First-principles data

crystal, system, theory, remark, result
one Se atom on suspended monolayer hexagonal BN with a 21.8° tilt boundary composed of pentagon and heptagon rings that has B–B bonds, "at the permeation transition state, relaxed defect with two inequivalent sides, one labeled upper", r²SCAN+rVV10, bonds of the sheet break open, guest height above the sheet's central plane 0.26 Å; Bader effective charge of Se -1.06 e; site-projected magnetic moment of Se inside its PAW sphere 0.00 Bohr magnetons; shortest distance between the guest Se and the B atoms of the sheet 1.91 Å; maximal single-atom displacement in the host sheet 2.61 Å; deformation energy E_def of the sheet 9.12 eV
one F atom on free-standing monolayer 1H-WS2 with one S vacancy in the upper face, where it lands from below, r²SCAN+rVV10, -, guest height above the sheet's central plane -2.98 Å; Bader effective charge of F -0.62 e; site-projected magnetic moment of F inside its PAW sphere 0.01 Bohr magnetons; shortest distance between the guest F and the S atoms of the sheet 1.66 Å; maximal single-atom displacement in the host sheet 0.33 Å; net spin magnetic moment μ_s 1 Bohr magnetons
"single Sr atom on S-deficient freestanding monolayer 1T-PtS₂, one S atom removed from the top surface", adsorption site on approach from below, r²SCAN+rVV10, this method missed its lab check, "z − z_mid, with z_mid the mid-plane of the sheet -2.95 Å"
"h-BN monolayer, free-standing, with a 21.8° tilt grain boundary of 5- and 7-membered rings with like-atom N-N bonds, and one Sc atom", at the lowest-energy site, r²SCAN+rVV10, -, "z − z_mid, with z_mid the mid-plane of the sheet 1.91 Å; Q_B(Sc) 1.32 e; atomic moment of scandium by Hirshfeld analysis 0.82 Bohr magnetons; total spin moment M_tot 1 Bohr magnetons; closest Sc–N distance 1.96 Å"
"one Ti atom on free-standing monolayer 1H-MoS2 with one S vacancy in the upper face, at 2% biaxial tension", at the transition state for passing through, r²SCAN+rVV10, -, "z − z_mid, with z_mid the mid-plane of the sheet 0.55 Å; Q_B(Ti) 1.33 e; atomic moment of titanium by Hirshfeld analysis 0.52 Bohr magnetons; total spin moment M_tot 2 Bohr magnetons; closest Ti–S distance 2.37 Å; closest Ti–Mo distance 2.43 Å"
free-standing 1H-MoS₂ monolayer with one top-face S monovacancy and a single F atom on the sheet, "site it lands in, approaching from the top", r²SCAN+rVV10, -, guest height above the sheet's central plane 1.32 Å; Bader effective charge of F -0.71 e; site-projected magnetic moment of F inside its PAW sphere 0.05 Bohr magnetons; shortest distance between the guest F and the Mo atoms of the sheet 2.15 Å; maximal single-atom displacement in the host sheet 0.15 Å; net spin magnetic moment μ_s 1 Bohr magnetons
"single V atom on Se-deficient freestanding monolayer 1T-HfSe₂, one Se atom removed from the top surface", adsorption site on approach from below, r²SCAN+rVV10, this method missed its lab check, "z − z_mid, with z_mid the mid-plane of the sheet -1.84 Å"
one niobium atom on free-standing monolayer 1H-MoSe₂ with oxygen in place of one selenium of the upper face, at the lowest-energy site, r²SCAN+rVV10, "at its deepest site the atom has taken the place of one Mo, which it pushed off; a lower state that displaces an atom of the sheet isn't counted", "z − z_mid, with z_mid the mid-plane of the sheet 0.49 Å; Q_B(Nb) 1.53 e; atomic moment of niobium by Hirshfeld analysis 0.10 Bohr magnetons; total spin moment M_tot 1 Bohr magnetons; closest Nb–O distance 1.98 Å; closest Nb–Se distance 2.52 Å"